We ran GGA-PBE on Cd₄Te₃S [No. 221] (remark: doubtful: it includes the strain energy of another functional's geometry) and found that its mixing energy relative to CdTe and CdS in the Fm-3m structure is 59.47 meV atom⁻¹.